one Ta atom on a free-standing trigonal-prismatic (1H) MoSe2 monolayer lacking one Se atom in the upper face and the Se atom directly beneath it | RPBE on r²SCAN+rVV10 geometries (remark: the same calculation in r2SCAN+rVV10 missed its lab check) | maximum binding energy over all sites, relative to the free atom (positive = bound): 5.59 eV | energy at the penetration transition state, referenced to the free atom: -3.49 eV | most favorable site energy, adatom on the perfect sheet as reference: -3.89 eV | energy relative to an adatom on the pristine sheet at the transition state for passing through: -1.79 eV
one Ti atom on free-standing graphene with a single C vacancy under 6% biaxial tensile strain | RPBE on r²SCAN+rVV10 geometries (remark: the same calculation in r2SCAN+rVV10 missed its lab check) | maximum binding energy over all sites, relative to the free atom (positive = bound): 8.75 eV | energy at the penetration transition state, referenced to the free atom: -6.70 eV | most favorable site energy, adatom on the perfect sheet as reference: -6.87 eV | energy relative to an adatom on the pristine sheet at the transition state for passing through: -4.82 eV
one Pb atom on a free-standing 1H-WS2 sheet missing one complete WS_6 trigonal prism | HSE06+rVV10 on r²SCAN+rVV10 geometries (remark: the same calculation in r2SCAN+rVV10 missed its lab check; the empty opening is metastable) | maximum binding energy over all sites, relative to the free atom (positive = bound): 7.39 eV | most favorable site energy, adatom on the perfect sheet as reference: -6.45 eV
one Pb atom on free-standing monolayer graphene with three missing atoms forming a trivacancy | rev-vdW-DF2 on r²SCAN+rVV10 geometries (remark: the same calculation in r2SCAN+rVV10 missed its lab check) | maximum binding energy over all sites, relative to the free atom (positive = bound): 3.99 eV | energy at the penetration transition state, referenced to the free atom: -1.98 eV | most favorable site energy, adatom on the perfect sheet as reference: -3.52 eV | energy relative to an adatom on the pristine sheet at the transition state for passing through: -1.51 eV
single Re atom on unsupported 1H-phase WSe2 monolayer with one W atom removed | rev-vdW-DF2 on r²SCAN+rVV10 geometries (remark: the same calculation in r2SCAN+rVV10 missed its lab check; a second code binds it more weakly) | maximum binding energy over all sites, relative to the free atom (positive = bound): 11.75 eV
one Pd atom on free-standing graphene with a six-atom hole (one ring) whose 6 rim atoms each carry one H | RPBE on r²SCAN+rVV10 geometries (remark: the same calculation in r2SCAN+rVV10 missed its lab check) | maximum binding energy over all sites, relative to the free atom (positive = bound): 0.94 eV | energy at the penetration transition state, referenced to the free atom: 0.02 eV | most favorable site energy, adatom on the perfect sheet as reference: -0.29 eV | energy relative to an adatom on the pristine sheet at the transition state for passing through: 0.67 eV
single Sb atom on freestanding 1T-ZrS2 monolayer with two S vacancies at nearest sites on opposite faces | rev-vdW-DF2 on r²SCAN+rVV10 geometries (remark: the same calculation in r2SCAN+rVV10 missed its lab check; may not be converged; the empty opening is metastable) | maximum binding energy over all sites, relative to the free atom (positive = bound): 3.77 eV | energy at the penetration transition state, referenced to the free atom: -2.24 eV | most favorable site energy, adatom on the perfect sheet as reference: -2.83 eV | energy relative to an adatom on the pristine sheet at the transition state for passing through: -1.30 eV
one In atom on a substrate-free InSe single layer with an isolated Se vacancy in the uppermost Se plane | RPBE on r²SCAN+rVV10 geometries (remark: the same calculation in r2SCAN+rVV10 missed its lab check) | maximum binding energy over all sites, relative to the free atom (positive = bound): 1.43 eV | energy at the penetration transition state, referenced to the free atom: 0.53 eV | most favorable site energy, adatom on the perfect sheet as reference: -0.67 eV | energy relative to an adatom on the pristine sheet at the transition state for passing through: 1.28 eV
Cu (Fm-3m), Zr_Cu + O_i defect complex, cell with 108 lattice sites, defect–defect distance 1.97 Å, 4 bridging host atoms, O 5-fold coordinated to Cu | RPBE on rescaled r²SCAN geometries (remark: not checked against measurements) | binding energy (positive for attraction): 1.167 eV
Mo (Im-3m), Ti_Mo + H_i defect complex, supercell of 108 sites, pair distance 3.61 Å, 1 shared host neighbour, H with 4 neighbouring Mo | RPBE on rescaled r²SCAN geometries (remark: not checked against measurements) | binding energy (positive for attraction): 0.027 eV
1H-MoS2 monolayer, free-standing, with two side-by-side S vacancies in the upper S plane and one W atom | RPBE on r²SCAN+rVV10 geometries (remark: the same calculation in r2SCAN+rVV10 missed its lab check; a lower state that displaces an atom of the sheet isn't counted) | maximum binding energy over all sites, relative to the free atom (positive = bound): 5.01 eV | most favorable site energy, adatom on the perfect sheet as reference: -3.70 eV
single Zn atom on freestanding 1T-HfS2 monolayer with two S vacancies at nearest sites on opposite faces | rev-vdW-DF2 on r²SCAN+rVV10 geometries (remark: the same calculation in r2SCAN+rVV10 missed its lab check) | maximum binding energy over all sites, relative to the free atom (positive = bound): 0.79 eV | energy at the penetration transition state, referenced to the free atom: 0.04 eV | most favorable site energy, adatom on the perfect sheet as reference: -0.63 eV | energy relative to an adatom on the pristine sheet at the transition state for passing through: 0.19 eV
single Ni atom on freestanding 1T-HfS2 monolayer with one S vacancy in the top S layer | RPBE on r²SCAN+rVV10 geometries (remark: the same calculation in r2SCAN+rVV10 missed its lab check) | maximum binding energy over all sites, relative to the free atom (positive = bound): 3.96 eV | energy at the penetration transition state, referenced to the free atom: -2.13 eV | most favorable site energy, adatom on the perfect sheet as reference: -0.30 eV | energy relative to an adatom on the pristine sheet at the transition state for passing through: 1.53 eV
single Co atom on freestanding 1T-PtSe2 monolayer with one Se vacancy in the top Se layer | HSE06+rVV10 on r²SCAN+rVV10 geometries (remark: the same calculation in r2SCAN+rVV10 missed its lab check) | maximum binding energy over all sites, relative to the free atom (positive = bound): 3.86 eV | energy at the penetration transition state, referenced to the free atom: -1.96 eV | most favorable site energy, adatom on the perfect sheet as reference: -2.20 eV | energy relative to an adatom on the pristine sheet at the transition state for passing through: -0.30 eV
Cr adatom on a free-standing 1H-WS2 monolayer with two neighbouring V_S2 column vacancies, top and bottom S missing in each | rev-vdW-DF2 on r²SCAN+rVV10 geometries (remark: the same calculation in r2SCAN+rVV10 missed its lab check) | maximum binding energy over all sites, relative to the free atom (positive = bound): 2.88 eV | most favorable site energy, adatom on the perfect sheet as reference: -1.80 eV
one Pt atom on a free-standing trigonal-prismatic (1H) MoS2 monolayer lacking one S atom in the upper face and the S atom directly beneath it | r²SCAN+rVV10 (remark: this method missed its lab check) | maximum binding energy over all sites, relative to the free atom (positive = bound): 5.50 eV | energy at the penetration transition state, referenced to the free atom: -2.79 eV | energy change on moving one Pt atom from the bulk to its most stable site: 0.61 eV | transition-state energy for passing through the sheet, relative to bulk Pt: 3.32 eV | most favorable site energy, adatom on the perfect sheet as reference: -2.38 eV | energy relative to an adatom on the pristine sheet at the transition state for passing through: 0.32 eV
one C atom on free-standing monolayer h-BN with a divacancy | r²SCAN+rVV10 (remark: barely checked against measurements) | atomic binding energy at the strongest binding site (free-atom reference, exothermic positive): 9.32 eV
one Pd atom on free-standing monolayer 1H-WSe2 with one Se vacancy in the upper face | r²SCAN+rVV10 (remark: this method missed its lab check) | maximum binding energy over all sites, relative to the free atom (positive = bound): 4.67 eV | energy at the penetration transition state, referenced to the free atom: 0.59 eV | energy change on moving one Pd atom from the bulk to its most stable site: -0.23 eV | transition-state energy for passing through the sheet, relative to bulk Pd: 5.03 eV | most favorable site energy, adatom on the perfect sheet as reference: -2.41 eV | energy relative to an adatom on the pristine sheet at the transition state for passing through: 2.85 eV
one Re atom on a free-standing 1H-MoS2 sheet missing one complete MoS_6 trigonal prism | rev-vdW-DF2 on r²SCAN+rVV10 geometries (remark: the same calculation in r2SCAN+rVV10 missed its lab check; includes a lasting relaxation of the sheet; the empty opening is metastable; a second code binds it more weakly; a lower state that displaces an atom of the sheet isn't counted) | maximum binding energy over all sites, relative to the free atom (positive = bound): 8.22 eV
Sb single atom on a free-standing 1H-MoS2 monolayer with a single O-for-S substitution in the top S layer | RPBE on r²SCAN+rVV10 geometries (remark: the same calculation in r2SCAN+rVV10 missed its lab check) | maximum binding energy over all sites, relative to the free atom (positive = bound): -0.11 eV | energy at the penetration transition state, referenced to the free atom: 6.67 eV | most favorable site energy, adatom on the perfect sheet as reference: -0.09 eV | energy relative to an adatom on the pristine sheet at the transition state for passing through: 6.47 eV
one Sn atom on a free-standing trigonal-prismatic (1H) WS2 monolayer lacking one S atom in the upper face and the S atom directly beneath it | r²SCAN+rVV10 (remark: this method missed its lab check) | maximum binding energy over all sites, relative to the free atom (positive = bound): 2.79 eV | energy at the penetration transition state, referenced to the free atom: 1.61 eV | energy change on moving one Sn atom from the bulk to its most stable site: 0.60 eV | transition-state energy for passing through the sheet, relative to bulk Sn: 5.00 eV | most favorable site energy, adatom on the perfect sheet as reference: -1.78 eV | energy relative to an adatom on the pristine sheet at the transition state for passing through: 2.63 eV
single Al adatom on freestanding graphene with a four-atom hole (one C and its three neighbours) passivated by one H per rim atom (6 rim atoms) | HSE06+rVV10 on r²SCAN+rVV10 geometries (remark: the same calculation in r2SCAN+rVV10 missed its lab check) | maximum binding energy over all sites, relative to the free atom (positive = bound): 2.08 eV | energy at the penetration transition state, referenced to the free atom: -0.78 eV | most favorable site energy, adatom on the perfect sheet as reference: -0.94 eV | energy relative to an adatom on the pristine sheet at the transition state for passing through: 0.36 eV
Al (Fm-3m), Ru-F complex (substitutional Ru and off-center substitutional F on two Al sites), supercell of 108 sites, pair distance 3.42 Å, ideal sites 2.82 Å apart, 1 shared host neighbour, F with 3 neighbouring Al | PBEsol on rescaled r²SCAN geometries (remark: the same calculation in r2SCAN missed its lab check on indium's pairs in Cu and Ag; takes r2SCAN's k-mesh correction, which is too large for this functional; may include binding to the vacancy beside F; may not be converged with the k-mesh) | binding energy (positive for attraction): 0.060 eV
lone titanium adatom on suspended monolayer 1H-WS2 with one W and three of its coordinating S atoms missing, cut from the upper surface | r²SCAN+rVV10 (remark: this method missed its lab check) | maximum binding energy over all sites, relative to the free atom (positive = bound): 7.04 eV | energy at the penetration transition state, referenced to the free atom: -6.93 eV | energy change on moving one Ti atom from the bulk to its most stable site: -2.17 eV | transition-state energy for passing through the sheet, relative to bulk Ti: -2.05 eV | most favorable site energy, adatom on the perfect sheet as reference: -5.17 eV | energy relative to an adatom on the pristine sheet at the transition state for passing through: -5.05 eV
one Mo atom on free-standing graphene with a six-atom hole (one ring) whose 6 rim atoms are replaced by N | r²SCAN+rVV10 (remark: this method missed its lab check) | maximum binding energy over all sites, relative to the free atom (positive = bound): 5.09 eV | energy change on moving one Mo atom from the bulk to its most stable site: 0.90 eV | most favorable site energy, adatom on the perfect sheet as reference: -4.80 eV
single Fe atom on freestanding monolayer h-BN with one N vacancy | r²SCAN+rVV10 (remark: this method missed its lab check) | maximum binding energy over all sites, relative to the free atom (positive = bound): 3.81 eV | energy at the penetration transition state, referenced to the free atom: -0.72 eV | energy change on moving one Fe atom from the bulk to its most stable site: 1.07 eV | transition-state energy for passing through the sheet, relative to bulk Fe: 4.16 eV | most favorable site energy, adatom on the perfect sheet as reference: -3.42 eV | energy relative to an adatom on the pristine sheet at the transition state for passing through: -0.33 eV
Cu single atom on pristine 1T-phase PtS2 monolayer, free-standing | HSE06+rVV10 on r²SCAN+rVV10 geometries (remark: the same calculation in r2SCAN+rVV10 missed its lab check) | maximum binding energy over all sites, relative to the free atom (positive = bound): 1.75 eV | energy at the penetration transition state, referenced to the free atom: 0.76 eV
one Li atom on free-standing pristine monolayer 1H-WSe2, at 4% biaxial tension | rev-vdW-DF2 on r²SCAN+rVV10 geometries (remark: the same calculation in r2SCAN+rVV10 missed its lab check) | maximum binding energy over all sites, relative to the free atom (positive = bound): 1.62 eV | energy at the penetration transition state, referenced to the free atom: 0.98 eV
one Zn adatom on free-standing monolayer h-BN with a four-atom hole (one N and its three neighbours) whose 6 rim atoms are replaced by O | RPBE on r²SCAN+rVV10 geometries (remark: the same calculation in r2SCAN+rVV10 missed its lab check) | maximum binding energy over all sites, relative to the free atom (positive = bound): -0.13 eV | energy at the penetration transition state, referenced to the free atom: 1.99 eV | most favorable site energy, adatom on the perfect sheet as reference: 0.03 eV | energy relative to an adatom on the pristine sheet at the transition state for passing through: 1.89 eV
lone iron adatom on suspended monolayer 1H-WSe2 with one W and three of its coordinating Se atoms missing, cut from the upper surface | rev-vdW-DF2 on r²SCAN+rVV10 geometries (remark: the same calculation in r2SCAN+rVV10 missed its lab check) | maximum binding energy over all sites, relative to the free atom (positive = bound): 5.29 eV | most favorable site energy, adatom on the perfect sheet as reference: -3.76 eV
one Pt atom on a free-standing 1H-MoSe2 sheet missing one complete MoSe_6 trigonal prism | rev-vdW-DF2 on r²SCAN+rVV10 geometries (remark: the same calculation in r2SCAN+rVV10 missed its lab check; the empty opening is metastable) | maximum binding energy over all sites, relative to the free atom (positive = bound): 7.23 eV | most favorable site energy, adatom on the perfect sheet as reference: -4.28 eV
Ir (Fm-3m), Cu_Ir + C_i defect complex, supercell of 108 sites, pair distance 4.33 Å, 1 shared host neighbour, C with 6 neighbouring Ir | PBEsol on rescaled r²SCAN geometries (remark: not checked against measurements) | binding energy (positive for attraction): 0.049 eV